LDA on rescaled PBEsol geometries run on titanium nitride (TiN) in Fm-3m, cubic, step B, running along a close-packed row and exposing a triangular microfacet, on the titanium-terminated (111) surface, (221) vicinal, unreconstructed one-layer step, 8.6 Å wide terraces, PBEsol lowest-energy edge termination at midpoint chemical potentials, least-coordinated Ti having 3 neighbours, Δn(N) = +0.67 per period vs. bulk and terraces (remark: the same calculation in r2SCAN+rVV10 missed its lab check; the unreconstructed terrace may be unstable against steps) finished: E_step per period (μ halfway between the pure-element limits) = -567 meV, step energy per unit length at chemical potentials midway between the pure-element limits = -191.8 meV/Å, step formation energy per period in the Ti-rich limit (μ_Ti of pure Ti) = 885 meV, step formation energy per period in the N-rich limit (μ_N of pure N) = -2019 meV